Simulation summary

Formula; System; Method; Remark; Initial-state In 1s core-level binding energy shift relative to the In average in the defect-free film [eV]; In 1s binding energy shift without final-state effects, relative to the same atom in the absence of the defect [eV]
amorphous InGaZnO4; "In atom (bonded to 5 O; 3.48 Å from the defect) at interstitial H (charge -1; as H on metal; nearest metals Zn at 1.6 Å, Zn at 1.7 Å, Ga at 2.5 Å, Ga at 2.8 Å and In at 3.5 Å)"; r2SCAN meta-GGA; "not checked against measurements; a learned potential made the glass; usually not the lowest form at this charge; includes a lasting rearrangement of the glass; without the cell's charged background, about 0.2 eV higher per unit of positive charge; with the core hole its sign may differ"; 0.49; 0.00